First-principles data

With r²SCAN+U, we obtain for TlGaNpBr$_{6}$ in #102 a number of 6s electrons per thallium atom in filled states of 2.0, a centroid of the occupied Tl 6s PDOS (E$_{VBM}$ = 0) of -3.79 eV, a number of 6p electrons per thallium atom in filled states of 0.7, a number of 4s electrons per gallium atom in filled states of 1.9, a centroid of the occupied Ga 4s PDOS (E$_{VBM}$ = 0) of -3.02 eV and a number of 4p electrons per gallium atom in filled states of 0.9.
Calculations on Sr$_{6}$Sn$_{2}$Si in #189 with DFT-r2SCAN yield a Bader volume averaged over Sr sites of 24.3 Å3, a Bader volume averaged over Sn sites of 64.1 Å3 and a Bader volume averaged over Si sites of 57.5 Å3.